Simulation summary

Ge4SeS3 (P-1), Sb on Ge's site
functional: the study of a defect in HSE06 (with r2SCAN+rVV10's lattice and size correction)
donor ionisation energy E_C − E_D calculated with HSE06: 0.46 eV
HSE06 defect acceptor level above the VBM: 1.18 eV
HSE06 depth of the defect's deepest level from the nearer band edge: 0.46 eV